Calculated properties

PBEsol gives TiSbTe (space group Immm) a bulk modulus of 85 GPa.